At the HSE06 level, substitutional manganese on the zirconium site (Mn_Zr) in monoclinic zirconia [P2_1/c] (charge 0, spin 3/2, about C1 symmetry, nucleus: Zr with 7 O at 2.04 to 2.26 Å, 3.12 Å from the atom with the most spin) (remark: not checked against measurements) shows a quadrupole coupling eQVzz/h of ⁹¹Zr of -20.1 MHz and a field-gradient asymmetry η of 0.24.